First-principles data

Crystal, System, Method, Remark, Shortest bond from adsorbate Si to surface O [Å], Largest change in Si-H bond length on adsorption [Å]
SiH3 on the bare (101) surface of anatase TiO2, "molecular adsorbate, areal density 0.86 nm⁻²", r2SCAN+rVV10, "a self-trapped state could be lower; the gap nearly closes, so it's sensitive to the cell and method", 1.66, 0.003